orthorhombic GdRhAl (Pnma, orthorhombic) by DFT-PBE → magnetic moment per atom 0.00 μB/atom